DFT results

a free-standing (010) film of 6 cation layers cut from polar orthorhombic (Pca21) ZrO2, polar axis c, 2×1 cell, bare, doped with 2 Al for Zr and 1 O vacancy per 54 Å² cell, dopants in the middle layers by r2SCAN+rVV10 (remark: not checked against measurements; the doped film is only metastable; includes a rearrangement of a face) → solution energy (taking up corundum and giving off monoclinic ZrO2) 0.717 eV per Al, magnitude of the change on doping in the vacuum-level step 0.04 eV
a free-standing (001) film of 6 cation layers cut from polar orthorhombic (Pca21) HfO2, polar axis c, 1×2 cell, with 2 × (OH⁻ added on the positive face and H⁺ added on the negative face), doped with 1 Al for Hf and 1 F for O per 52 Å² cell, dopants in the middle layers by one-shot HSE06 on r2SCAN+rVV10 orbitals and geometries (remark: not checked against measurements; includes a rearrangement of a face) → solution energy (taking up corundum and HF and giving off monoclinic HfO2 and H2O) -0.356 eV per Al